Compound	Symmetry	System	Functional	E_vac − E_CBM [eV]	experiment
(11-20) KPbP surface	P6_3mc	8.3 Å slab	HISS	2.46	-
(110) alpha-PbO2-type tin dioxide surface	Pbcn	11.0 Å slab	DFT-r2SCAN	5.71	SnO2 (P42/mnm): electron affinity 4.5 eV
TeSe2	C2/m	2D slab, 4-layer	r²SCAN+D3(BJ)	4.16	-
(010) Ga2AlNAs2 surface	Cm	5.6 Å slab	DFT-r2SCAN	4.41	-